mBJ predicts that CsRb2Ir3S6 (#8) (under biaxial strain of +2% in the (001) plane) has a theoretical min. direct gap of 2.083 eV.
HSE06+D3(BJ) predicts that YSc3S6 (Cm) has an incompressibility of 47 GPa.